Simulation summary

compound & space group & method & remark & result \\
\hline
hexagonal zirconium ruthenium silicide Zr$_6$RuSi$_2$ & P$\bar{6}$2m, hexagonal & HSE06 & - & calculated VBM–CBM gap 0.00 eV \\
rhombohedral Br$_6$CsI & R$\bar{3}$, rhombohedral & MS1 & - & cell volume per atom 40.1 Å³/atom \\
Nb3Pt2 & I4/mmm & PBEsol & without LO-TO splitting & highest Γ-point phonon frequency 219 cm^-1 \\
tetragonal intermetallic LaNi$_2$Al$_2$ & P4/nmm, tetragonal & r2SCAN & - & electronic DOS in a window of about ±0.2 eV centered on the Fermi energy 0.719 states/eV per atom \\